DFT results

[r2SCAN] Ti5Si3C (P6_3/mcm), (10-11)-oriented surface: WF = 3.67 eV
[r2SCAN] Zr3TiN4 (R-3m), (01-18)-oriented surface: WF = 2.25 eV